DFT results

## MgBa2SeO6 in Fm-3m
sX-LDA results
theoretical electronic band gap: 2.5 eV